DFT-PBEsol gives Al-on-Si substitution at the tetragonal-WSi₂(110)/3C-SiC(111) coincidence interface, Si-terminated on the SiC side (interfacial solute density of one atom per 0.71 nm², 4:9 surface cells in coincidence at 0.2°, SiC side strained by -1.7% and -2.5%) (remark: not checked against measurements; an idealized interface, with no sites tried inside the SiC) a segregation energy from a substitutional site in bulk WSi2 (negative if bound) (most stable site) of 0.09 eV.
G0W0@ωB97X-D3(BJ)//ωB97X-D3(BJ) gives gaseous AsMe2(NHtBu) (name: (tert-butylamino)dimethylarsine) (remark: not checked against measurements) a binding energy of occupied level 13 (counted from the highest, with levels of like energy grouped) of 22.2 eV, a binding energy of occupied level 14 (counted from the highest, with levels of like energy grouped) of 22.9 eV, a binding energy of occupied level 15 (counted from the highest, with levels of like energy grouped) of 24.2 eV and a binding energy of occupied level 16 (counted from the highest, with levels of like energy grouped) of 27.3 eV.